Simulation summary

Calculations on Cr_Ta in hexagonal tantalum nitride (TaN) (P-62m, #189) (most favorable crystallographically distinct site) with optB86b-vdW on r2SCAN geometries (remark: not checked against measurements; may not be converged with the cell's size) yield a defect formation energy of dissolved Cr, chemical potentials fixed by bulk Cr and bulk Ta of 1.78 eV.
With r2SCAN, we obtain for Ir interstitial in a-SrTiO3 (charge state 0, averaged over the lowest-energy site in each cell) (remark: not checked against measurements; a learned potential made the glass) a formation energy in the Ir-rich limit (bulk Ir reference) of 3.32 eV and an E_sol (ref. free Ir atom) of -3.79 eV.
Calculations on Zn_Si in cubic nickel disilicide (NiSi2) (Fm-3m, #225) (chemical-potential range limited by precipitation of the pure elements or by vacancies forming spontaneously, without other compounds as competing phases) with PBEsol on r2SCAN geometries (remark: not checked against measurements) yield a solution energy of Zn under Ni-rich conditions, relative to bulk Zn of -0.95 eV and a solution energy of Zn under Si-rich conditions, relative to bulk Zn of -0.27 eV.
With r2SCAN, we obtain for Be_Ta in trigonal tantalum hemicarbide (Ta2C) (P-3m1, #164) (chemical-potential range limited by precipitation of the pure elements or by vacancies forming spontaneously, without other compounds as competing phases) (remark: not checked against measurements) a solution energy of Be under Ta-rich conditions, relative to bulk Be of 3.34 eV and a solution energy of Be under C-rich conditions, relative to bulk Be of 2.24 eV.
Calculations on Ga on C's site in Mo2C (Pbcn) (rich limits set by the pure elements or spontaneous vacancies, ignoring other compounds) with optB86b-vdW on r2SCAN geometries (remark: not checked against measurements) yield a solution energy of Ga under Mo-rich conditions, relative to bulk Ga of 4.00 eV and a solution energy of Ga under C-rich conditions, relative to bulk Ga of 4.56 eV.
With RPBE on r2SCAN geometries, we obtain for Y_Si in orthorhombic titanium disilicide (TiSi2) (Fddd, #70) (chemical-potential range limited by precipitation of the pure elements or by vacancies forming spontaneously, without other compounds as competing phases) (remark: not checked against measurements) a solution energy of Y under Ti-rich conditions, relative to bulk Y of 1.48 eV and a solution energy of Y under Si-rich conditions, relative to bulk Y of 2.26 eV.
Calculations on Pd_i in cubic tantalum carbide (TaC) (Fm-3m, #225) with optB86b-vdW on r2SCAN geometries (remark: not checked against measurements; it pushes an atom of C off its site) yield a Pd defect formation energy (reference: elemental bulk Pd) of 8.38 eV.
With HSE06 on r2SCAN geometries, we obtain for a single Rh interstitial in bond-switching amorphous SiO2 of ordinary density (charge +1, Fermi level at the gap centre, ⟨lowest-energy site⟩ averaged over the simulation cells) (remark: not checked against measurements; the glass is a bond-switching model) an E_sol (ref. free Rh atom) of -1.64 eV.
Calculations on Y interstitial in a-W39Si23N38 (seeded in the largest open-volume sites and relaxed, site-averaged) with r2SCAN (remark: not checked against measurements; a learned potential made the glass; an estimate, as the glass settled further at some sites; the glass settled further at some sites) yield a formation energy in the Y-rich limit (bulk Y reference) of -2.40 eV.
Calculations on K_Si in hexagonal tantalum disilicide (TaSi2) (P6222, #180) with PBEsol on r2SCAN geometries (remark: not checked against measurements) yield a defect formation energy of dissolved K, chemical potentials fixed by bulk K and bulk Si of 6.64 eV.
With PBEsol on r2SCAN geometries, we obtain for Hf_Ni in cubic trinickel silicide (Ni3Si) (Pm-3m, #221) (remark: not checked against measurements) a defect formation energy of dissolved Hf, chemical potentials fixed by bulk Hf and bulk Ni of 0.81 eV.
Calculations on K on Ru's site in Ru (P63/mmc) with RPBE on r2SCAN geometries (remark: not checked against measurements) yield a K defect formation energy (reference: elemental bulk K) of 6.69 eV.
Calculations on an extra Ti atom in amorphous Si4O5N2 (charge +2, Fermi level at mid-gap, mean over cells' lowest sites) with HSE06 on r2SCAN geometries (remark: not checked against measurements; a learned potential made the glass; charge or spin leaves the guest in some cells; an electronic state is unsure) yield an E_sol (ref. free Ti atom) of -3.17 eV.
Calculations on Cl_i in hexagonal molybdenum phosphide (MoP) (P-6m2, #187) (most favorable position, Cl surrounded by 3 Mo and 6 P atoms, with respect to Cl in gaseous Cl2) with r2SCAN (remark: not checked against measurements) yield a solution energy without ZPE correction of 6.42 eV and a heat of solution with zero-point correction of 6.48 eV.
With RPBE on r2SCAN geometries, we obtain for Pt on N's site in V2N (P-31m) (the lowest of the inequivalent sites, rich limits set by the pure elements or spontaneous vacancies, ignoring other compounds) (remark: not checked against measurements) a solution energy of Pt under V-rich conditions, relative to bulk Pt of 3.08 eV and a solution energy of Pt under N-rich conditions, relative to bulk Pt of 5.63 eV.
Calculations on an extra Nb atom in hydrogenated amorphous silicon carbonitride (SiCN:H) with 39% H (charge 0, mean over cells' lowest sites) with r2SCAN (remark: not checked against measurements; the glass is a bond-switching model) yield a formation energy in the Nb-rich limit (bulk Nb reference) of 2.00 eV and an E_sol (ref. free Nb atom) of -4.42 eV.
Calculations on interstitial Pt in Ta4N5 (I4/m) with PBEsol on r2SCAN geometries (remark: not checked against measurements) yield a Pt defect formation energy (reference: elemental bulk Pt) of 4.46 eV.
With optB86b-vdW on r2SCAN geometries, we obtain for Ag_Zr in hexagonal zirconium diboride (ZrB2) (P6/mmm, #191) (chemical-potential range limited by precipitation of the pure elements or by vacancies forming spontaneously, without other compounds as competing phases) (remark: not checked against measurements; may not be converged with the cell's size) a solution energy of Ag under Zr-rich conditions, relative to bulk Ag of 5.83 eV and a solution energy of Ag under B-rich conditions, relative to bulk Ag of 2.68 eV.
With RPBE on r2SCAN geometries, we obtain for In_Si in hexagonal titanium silicon carbide (Ti3SiC2) (P63/mmc, #194) (remark: not checked against measurements) a defect formation energy of dissolved In, chemical potentials fixed by bulk In and bulk Si of 0.99 eV.
With PBEsol on rescaled r2SCAN geometries, we obtain for Br trapped at a vacancy of Ru in cubic ruthenium aluminide (RuAl) (Pm-3m, #221) (Br with 8 Al and 6 Ru neighbors, incl. vacancy formation, μ_Br from HBr with H2 released, μ_Ru from pure Ru) (remark: not checked against measurements) a solution energy without ZPE correction of 3.61 eV and a ΔE_sol (with r2SCAN ZPE correction) of 3.60 eV.
With PBEsol on rescaled r2SCAN geometries, we obtain for O_i in cubic cobalt disilicide (CoSi2) (Fm-3m, #225) (preferred site, O chemical potential from O2(g)) (remark: not checked against measurements) a solution energy without ZPE correction of -1.00 eV and a ΔE_sol (with r2SCAN ZPE correction) of -0.97 eV.
Calculations on Co_i in cubic zirconium carbide (ZrC) (Fm-3m, #225) with RPBE on r2SCAN geometries (remark: not checked against measurements) yield a Co defect formation energy (reference: elemental bulk Co) of 5.07 eV.
With PBEsol on r2SCAN geometries, we obtain for Fe_Si in orthorhombic dinickel silicide (Ni2Si) (Pnma, #62) (chemical-potential range limited by precipitation of the pure elements or by vacancies forming spontaneously, without other compounds as competing phases) (remark: not checked against measurements) a solution energy of Fe under Ni-rich conditions, relative to bulk Fe of 0.10 eV and a solution energy of Fe under Si-rich conditions, relative to bulk Fe of 1.98 eV.
With RPBE on r2SCAN geometries, we obtain for Ga_i in hexagonal vanadium nitride (VN) (P-6m2, #187) (remark: not checked against measurements) a Ga defect formation energy (reference: elemental bulk Ga) of 10.44 eV.